rSCAN predicts that rhombohedral Y4Sr2BaO9 in R3, #146 (remark: doubtful: it includes the strain energy of another functional's geometry) has an energy relative to the composition-weighted average of Sr3Y4O9 and Ba3Y4O9 in their R3 forms of 2.241 meV/atom.